Computed values

| Formula | Case | Theory | Remark | Result |
|---|---|---|---|---|
| a 6-atom Mo cluster on Cu(100) | lowest flat-lying form | r²SCAN+rVV10 | - | shortest Mo-Mo bond length in the cluster 2.16 Å; nearest-neighbor distance to a surface Cu atom 2.56 Å; Σq_Bader over the cluster atoms 1.08 e; sum of the Hirshfeld spin moments of the cluster atoms 0.0 μ_B; adhesion energy of the cluster to the support, without cluster relaxation energy (positive = attractive) 13.15 eV |
| Mo3/Rh(111) | lowest flat-lying form | GGA-PBEsol | - | shortest Mo-Mo bond length in the cluster 2.42 Å; nearest-neighbor distance to a surface Rh atom 2.48 Å; Σq_Bader over the cluster atoms 1.29 e; sum of the Hirshfeld spin moments of the cluster atoms 0.0 μ_B; adhesion energy of the cluster to the support, without cluster relaxation energy (positive = attractive) 11.82 eV |
| a 4-atom Mo cluster on monolayer MoTe2 | lowest flat-lying form | r²SCAN+rVV10 | the program warned about an electronic state | shortest Mo-Mo bond length in the cluster 2.27 Å; nearest-neighbor distance to a surface Te atom 2.74 Å; Σq_Bader over the cluster atoms 0.63 e; sum of the Hirshfeld spin moments of the cluster atoms 0.2 μ_B; adhesion energy of the cluster to the support, without cluster relaxation energy (positive = attractive) 3.09 eV |
| a 5-atom Mo cluster on bare TaC(100) | lowest flat-lying form | r²SCAN+rVV10 | - | shortest Mo-Mo bond length in the cluster 2.37 Å; nearest-neighbor distance to a surface C atom 1.97 Å; Σq_Bader over the cluster atoms 0.64 e; sum of the Hirshfeld spin moments of the cluster atoms 1.6 μ_B; adhesion energy of the cluster to the support, without cluster relaxation energy (positive = attractive) 14.26 eV |
| clean distorted cubic TaN(100) surface with an adsorbed Mo_4 cluster | lowest flat-lying form | GGA-PBEsol | a soft, vacancy-free slab, unlike the real crystal | shortest Mo-Mo bond length in the cluster 2.46 Å; nearest-neighbor distance to a surface N atom 2.02 Å; Σq_Bader over the cluster atoms 0.38 e; sum of the Hirshfeld spin moments of the cluster atoms 0.0 μ_B; adhesion energy of the cluster to the support, without cluster relaxation energy (positive = attractive) 11.89 eV |
| a 4-atom Mo cluster on a free monolayer of MoS2, with one top S in 16 missing | lowest heaped or upright form | r²SCAN+rVV10 | - | shortest Mo-Mo bond length in the cluster 2.16 Å; nearest-neighbor distance to a surface S atom 2.42 Å; Σq_Bader over the cluster atoms 1.30 e; sum of the Hirshfeld spin moments of the cluster atoms 0.2 μ_B; adhesion energy of the cluster to the support, without cluster relaxation energy (positive = attractive) 7.54 eV |
| Mo_6 on clean RuO2(110) | lowest flat-lying form | GGA-PBEsol | the slab's magnetism may be an artefact; the flat form may be barely stable, or a saddle; the flat form isn't level | shortest Mo-Mo bond length in the cluster 2.29 Å; nearest-neighbor distance to a surface O atom 1.90 Å; Σq_Bader over the cluster atoms 4.67 e; sum of the Hirshfeld spin moments of the cluster atoms 0.0 μ_B; adhesion energy of the cluster to the support, without cluster relaxation energy (positive = attractive) 21.18 eV |
| cluster of 2 Mo atoms on the clean β-Si3N4(0001) surface | lowest heaped or upright form | r²SCAN+rVV10 | an atom lies within the surface; the surface is metastable, as it has a lower form | shortest Mo-Mo bond length in the cluster 2.07 Å; nearest-neighbor distance to a surface N atom 2.32 Å; Σq_Bader over the cluster atoms 2.25 e; sum of the Hirshfeld spin moments of the cluster atoms 0.0 μ_B; adhesion energy of the cluster to the support, without cluster relaxation energy (positive = attractive) 7.81 eV |
| 3-atom Mo cluster on Ru(0001), with a full layer of H in fcc hollows | lowest form found, including any reaction with the surface | r²SCAN+rVV10 | it reacts with the surface, and a lower structure may well be missing | shortest Mo-Mo bond length in the cluster 2.42 Å; nearest-neighbor distance to a surface H atom 1.87 Å; Σq_Bader over the cluster atoms 2.56 e; sum of the Hirshfeld spin moments of the cluster atoms 0.0 μ_B; adhesion energy of the cluster to the support, without cluster relaxation energy (positive = attractive) 11.61 eV |
| Mo_5 on low-temperature (α) cristobalite SiO2(101), 4.9 F·nm⁻² | lowest flat-lying form | r²SCAN+rVV10 | the flat form may be barely stable, or a saddle; its magnetic state differs between methods | shortest Mo-Mo bond length in the cluster 2.16 Å; nearest-neighbor distance to a surface F atom 2.69 Å; Σq_Bader over the cluster atoms 0.22 e; sum of the Hirshfeld spin moments of the cluster atoms 5.8 μ_B; adhesion energy of the cluster to the support, without cluster relaxation energy (positive = attractive) 0.77 eV |
| Mo_3 on O-terminated TiN(111), O filling every site of the next N layer | lowest heaped or upright form | r²SCAN+rVV10 | an idealized termination | shortest Mo-Mo bond length in the cluster 2.20 Å; nearest-neighbor distance to a surface O atom 2.13 Å; Σq_Bader over the cluster atoms 1.60 e; sum of the Hirshfeld spin moments of the cluster atoms 0.0 μ_B; adhesion energy of the cluster to the support, without cluster relaxation energy (positive = attractive) 5.11 eV |
| 2-atom Mo cluster on Mo(110), with half a layer of O in threefold hollows (2×1) | lowest form found, including any reaction with the surface | r²SCAN+rVV10 | it reacts with the surface, and a lower structure may well be missing | shortest Mo-Mo bond length in the cluster 2.66 Å; nearest-neighbor distance to a surface O atom 1.90 Å; Σq_Bader over the cluster atoms 1.72 e; sum of the Hirshfeld spin moments of the cluster atoms 0.0 μ_B; adhesion energy of the cluster to the support, without cluster relaxation energy (positive = attractive) 7.89 eV |